Calculated properties

Mg5 supported on trimethylsilylated α-cristobalite SiO$_{2}$(101) with OSiMe3 and OH surface densities of 2.4 and 2.4 nm⁻², respectively, most favorable adsorption geometry found, cluster unreacted with the surface
functional: rev-vdW-DF2
remark: the same calculation in r2SCAN+rVV10 missed its lab check; an atom lies within the surface; may include a change of the surface itself; includes the cost of raising sunken adatoms to the surface; rests on an intact structure that is metastable against reacting with the surface
binding energy per atom against isolated adatoms (positive if bound): 0.22 eV

Nb2 cluster on Cu(100), most favorable adsorption geometry found, cluster unreacted with the surface
functional: RPBE
remark: the same calculation in r2SCAN+rVV10 missed its lab check
binding energy per atom against isolated adatoms (positive if bound): 1.29 eV
energy to detach one atom as an isolated adatom: 2.57 eV
energy per atom relative to the bulk metal: 1.87 eV
binding energy per atom against free atoms (positive if bound): 4.51 eV